[rev-vdW-DF2] H2O adsorbed on Mo(110) precovered with 1.7 PhEt per nm², 1.75 nm² cell, PhEt: ethylbenzene (remark: this method missed its lab check on clean surfaces; the search may have missed a lower arrangement of the layer): adsorption energy (negative if bound) = -0.56 eV
[rev-vdW-DF2] O3 adsorbed on a (211) iridium surface already carrying 1.6 ethylcyclopentadienyl ligands per square nanometer, slab cell with a surface area of 1.82 nm² (remark: this method missed its lab check on clean surfaces; includes a transfer of charge that depends on the cell, and is probably overstated; an adsorbed state may be short-lived; only a state on top of the layer, and a chemisorbed one may have been missed; it may split as it lands): adsorption energy (negative if bound) = -0.89 eV